CoAl₇ [P2/m] | r2SCAN | density of electronic states g(E) within roughly 0.2 eV on either side of the Fermi level: 0.434 states/eV per atom
SrPt₂Au₃ [P6/mmm] | SevenNet-l3i5 (machine-learned potential) | VRH shear modulus G: 38.80 GPa | polycrystalline Young's modulus (Hill): 105.3 GPa | elastic stiffness constant C11: 150.1 GPa | elastic stiffness constant C12: 88.68 GPa | elastic stiffness constant C13: 108.1 GPa | elastic stiffness constant C33: 235.9 GPa
MoZn₂ [R3̄m] | r²SCAN+SOC | density of electronic states g(E) within roughly 0.2 eV on either side of the Fermi level: 0.499 states/eV per atom | mean magnitude of the group velocity on the Fermi surface: 5.028 10⁵ m/s
TiAlSi [P3₂12] | rSCAN | density of electronic states g(E) within roughly 0.2 eV on either side of the Fermi level: 0.677 states/eV per atom
silver (Ag) [Fm3̄m], +3% biaxial strain in (111), no Poisson relaxation | HSE06 | density of electronic states g(E) within roughly 0.2 eV on either side of the Fermi level: 0.242 states/eV per atom | mean magnitude of the group velocity on the Fermi surface: 16.00 10⁵ m/s
hexagonal close-packed ruthenium | PBEsol | density of electronic states g(E) within roughly 0.2 eV on either side of the Fermi level: 0.783 states/eV per atom | mean magnitude of the group velocity on the Fermi surface: 6.644 10⁵ m/s
Zr₂Pt₂GePb [R3m] | r2SCAN | effective mass of electrons: 0.93 m₀
ordered Cs₀.₈K₀.₂Cl₀.₂I₀.₈ [Immm] | SCAN+rVV10 | effective mass of electrons: 0.37 m₀
CsTlTiCl₅Br [Imm2] | SevenNet-0 (machine-learned potential) | bulk modulus B: 8 GPa
Na4HCl2Br [P2/m] | vdW-DF-cx | mh* (harmonic average over directions): 2.034 m₀
Au2HgSiS2Se2 [Fmm2] | PBEsol | minimum optical phonon frequency ω_min at the Γ point (imaginary modes negative): -27.93 cm^-1
MnAlF₅ [Immm], under biaxial strain of +2.4% in the (100) plane | r2SCAN | magnetic moment: 0.71 Bohr magnetons per atom
TaNiCo4 [F-43m] | r2SCAN | density of electronic states g(E) within roughly 0.2 eV on either side of the Fermi level: 1.178 states/eV per atom | near-EF spin polarization: -59.50 % | largest atomic spin magnetic moment: 1.746 μ_B
PtAuAl4 [P4/mmm] | LAK (remark: doubtful: the cell and its end members may not have kept one structure) | mixing energy relative to AuAl₂ and PtAl₂ in the Fm3̄m structure: -0.671 meV per atom
sodium gallate (NaGaO₂) [R3̄m] | B3LYP | median optical excitation energy: 9.547 eV
BaSiS3 [C2/m] | r²SCANh | average volume per atom: 25.4 Å^3/atom